## ZnGe₂VO₆ (space group P2₁/c)
r²SCAN+U results
energy of formation: -1.93 eV/atom